Task: estimate the r²SCAN result for AlPt₂(100) [#62] (terminated by Al over Pt).
Answer: azimuthally averaged tensile surface stress 1.3 N/m

Task: estimate the r²SCAN result for Pd₅Se(001) [#12] (terminated by half a plane of Se over Pd).
Answer: azimuthally averaged tensile surface stress 2.5 N/m

Q: What does r2SCAN with HSE06 band edges give for interstitial H in celestine (SrSO4) [Pnma] (in the growth that favours it most)?
A: The E_form at the VBM (q = +1) is -1.79 eV, the E_form at the VBM (q = 0) is 3.36 eV and the E_form at the VBM (q = -1) is 6.66 eV.

Task: estimate the r²SCAN result for GdB₆(100) [#221] (terminated by half a plane of Gd over B).
Answer: surface relaxation Δz of the outer Gd atoms (relative to the slab center, outward positive) -0.39 Å